Compound & Space group & Case & Method & Remark & Enthalpy of formation [eV atom⁻¹] & observed \\
\hline
SnGe3Se3Te & Pm & - & rVV10 & - & -0.26 & - \\
H2CdGeO4 & Pm & - & GGA-PBEsol & - & -1.36 & - \\
CsFe2P6O18 & Cm & - & PBE+U & - & -2.54 & - \\
Mg2CaHgTe4 & R3m & - & GGA-PBE & - & -0.76 & - \\
AuPSn2O6 & Pmm2 & - & GGA-PBE & - & -0.97 & - \\
ordered Zr0.75Ti0.25Se2 & Pmm2 & - & LDA & doubtful: it includes the strain energy of another functional's geometry & -1.21 & - \\
Pt6GaAs & P4/mmm & - & r²SCAN & - & -0.21 & - \\
Nb3WC4 & Pm-3m & - & GGA-PBEsol & - & -0.43 & - \\
K2TaNbO6 & Fm-3m & - & WC & - & -2.66 & - \\
ZrTi3Si3Ge & Pm & - & r2SCAN+SOC & doubtful: it includes the strain energy of another functional's geometry & -0.77 & - \\
SnO2 & C2/c & - & GGA-PBE & - & -1.38 & SnO2 (rutile, P42/mnm): formation enthalpy = -138.8 kcal/mol \\
SnIn2GeO6 & R3 & - & MS2 & doubtful: it includes the strain energy of another functional's geometry & -1.57 & - \\
Pb2TiSnO6 & Fm-3m & - & GGA-PBE & - & -1.83 & - \\
DyBi2O4I & P4/mmm & - & rSCAN & doubtful: it includes the strain energy of another functional's geometry & -2.13 & - \\
ordered PdGe0.25Si0.75 & Pm & - & PET-OMat-S (machine-learned potential) & - & -0.50 & - \\
Ti4NbN5 & R-3m & - & LDA & - & -2.04 & - \\
YScAlN3 & P3m1 & - & GGA-PBEsol & - & -1.60 & - \\
Rb2Ni3MnF12 & R-3m & - & PBE+U & - & -2.59 & - \\
V3WSi8 & Immm & - & GGA-PBE & - & -0.41 & - \\
TaAs2 & I4/mmm & - & LDA & doubtful: it includes the strain energy of another functional's geometry & -0.33 & - \\
HfSSe & - & ultrathin sheet & GGA-PBEsol & - & -1.45 & - \\
eta carbide (Fe2C) & - & ferromagnetic & MS2 & doubtful: it includes the strain energy of another functional's geometry & 0.24 & Fe2C (phase not stated): formation enthalpy = 20.6 kJ/mol (298 K) \\
B20 RuGe & - & - & PET-OMat-S (machine-learned potential) & - & -0.25 & - \\
ordered In0.5Al0.5N & I-42d & - & LAK & doubtful: it includes the strain energy of another functional's geometry & -0.85 & - \\
Sn3SiS2Se6 & P-3m1 & - & PBE+D3(BJ) & - & -0.37 & - \\
ordered GaTe0.5Se0.5 & R3m & - & PBE+D4 & - & -0.39 & - \\
AuNi2 & I4/mmm & - & GGA-PBE & doubtful: it includes the strain energy of another functional's geometry & 0.15 & - \\
CuAu2In3 & P3m1 & - & GGA-PBEsol & - & 0.03 & - \\
VCrIrB2 & Cmcm & - & GGA-PBE & - & -0.54 & - \\
Pb2SnZrO6 & P4/mmm & - & GGA-PBEsol & - & -2.00 & - \\
ordered GaTe0.25Se0.75 & P-3m1 & P-3m1 atomic arrangement with 0% mixed pairs & LDA & - & -0.47 & - \\
MoC & P63/mmc & - & GGA-PBEsol & - & -0.12 & MoC (phase not stated): formation enthalpy = -28.5 kJ/mol (298.15 K) \\